{"compound": "TiI₄ on a Si(100)-(2×1) slab whose dimer atoms each carry one H", "system": "coverage 0.85 per nm², intact", "method": "r2SCAN+rVV10", "closest-contact distance between adsorbate Ti and surface H atoms not bonded to each other [Å]": 3.21, "largest change in I-Ti bond length on adsorption [Å]": 0.005}
{"compound": "TiCl₄ on a Ge(100)-(2×1) slab whose dimer atoms each carry one H", "system": "coverage 0.78 per nm², intact", "method": "r2SCAN+rVV10", "closest-contact distance between adsorbate Ti and surface H atoms not bonded to each other [Å]": 2.87, "largest change in Ti-Cl bond length on adsorption [Å]": 0.015}